Simulation summary

We ran r2SCAN on orthorhombic WScB$_4$ [Pbam, orthorhombic] and found that its formation energy is -0.61 eV per atom.
We ran vdW-DF3-opt2 on rhombohedral Pt$_3$TeSe$_3$ [R3m, rhombohedral] and found that its formation energy is -0.34 eV per atom.
When hexagonal Ti$_3$SiC$_3$ [P6$_3$/mmc, hexagonal] is calculated with r2SCAN, the formation energy is -0.75 eV per atom.
We ran r2SCAN+U on perovskite iron titanium trioxide [Pnma, orthorhombic] and found that its formation energy is -2.53 eV per atom. Measurements on FeTiO3 (ilmenite, R-3) find a formation enthalpy of -1233.3 kJ/mol (298 K).
We ran r2SCAN on rhombohedral Be$_3$Ni$_2$Si [R-3m, rhombohedral] and found that its formation energy is -0.35 eV per atom.
We ran r2SCANh on Lu2Ge2O7 [C2/m] and found that its formation energy is -2.83 eV per atom.
We ran r2SCAN on rhombohedral Cd$_2$Hg$_{15}$Cs$_2$ [R-3m, rhombohedral] and found that its formation energy is -0.12 eV per atom.
When triclinic KBi(IO3)3(OH) [P-1] is calculated with r2SCANh, the formation energy is -0.72 eV per atom.
When rhombohedral Mo$_3$LiN$_4$ [R3m, rhombohedral] is calculated with r2SCAN, the formation energy is -0.67 eV per atom.
We ran r2SCAN on Sr3IrO6 [P21/c] and found that its formation energy is -2.29 eV per atom.
When Cs3CdBiTe [Pmc21] is calculated with r2SCAN, the formation energy is -0.78 eV per atom.
When orthorhombic Ir$_2$Sc$_2$GeSi [Pmc2$_1$, orthorhombic] is calculated with r2SCAN, the formation energy is -1.14 eV per atom.